Calculated properties

compound & theory & remark & free energy of adsorption with harmonic vibrational contributions at 200 °C and 10 Pa [eV] & free energy of adsorption with harmonic vibrational contributions at 300 °C and 10 Pa [eV] & free energy of adsorption with harmonic vibrational contributions at 400 °C and 10 Pa [eV] \\
\hline
cyclo[CH(CH3)CH2CH2CH2CH2CH2]* on Mo(110) & rev-vdW-DF2 & this method missed its lab check on binding energies & 0.41 & 0.66 & 0.90 \\